Simulation summary

TPSS gives AlIn3NP2As [Pm] (remark: doubtful: it includes the strain energy of another functional's geometry) an energy of mixing from Al4NP2As and In4NP2As in the Pm structure of 62.80 meV/atom.

BLYP predicts that Al₂In₂NP₂As [No. 6] (remark: doubtful: it includes the strain energy of another functional's geometry) has an energy of mixing from Al4NP2As and In4NP2As in the Pm structure of -44.26 meV/atom.